Simulation summary

α-Al<sub>2</sub>O<sub>3</sub> (R-3c, No. 167), C atom occupying an O lattice site adjacent to an O-site vacancy, charge 0, C1 symmetry by DFT-r2SCAN => mean distance from C to 3 Al neighbours (for the defect's C) 1.868 Å, net spin moment 0 μB